Computed values

CH3C(C)CHCC adsorbed on the Ru (0001) facet; rev-vdW-DF2 (remark: this method missed its lab check); ΔE_form (ref. CH4(g) and H2(g)) 5.49 eV